DFT results

DFT-HSE06 predicts that RbSnF3 (P21/m) has a calculated Eg^dir of 4.61 eV.

DFT-HSE06 predicts that trigonal rubidium iron molybdate (P-3m1, no. 164) has a calculated Eg^dir of 3.94 eV and a D_calc of 3.53 g/cm^3.

DFT-r2SCAN gives Na10Ba2O7 (Cm) a calculated Eg^dir of 2.45 eV.

DFT-r2SCAN gives triclinic LiMgGaH6 (lithium magnesium gallium hydride) (P-1, no. 2) a calculated Eg^dir of 4.65 eV.